crystal; method; remark; reaction energy for separately adsorbed reactants and products [eV]
dissociation of adsorbed CCCC into 2 adsorbed C2 on the Al-terminated Al3Ti(110) surface; r2SCAN+rVV10//rev-vdW-DF2; not checked against measurements; 0.20